DFT results

- W₄Ag₂YLaO₁₆ [C2, no. 5]: vdW-DF-cx mixing enthalpy with respect to C2/m LaAgW₂O₈ and C2/m YAgW₂O₈ 5.246 meV per atom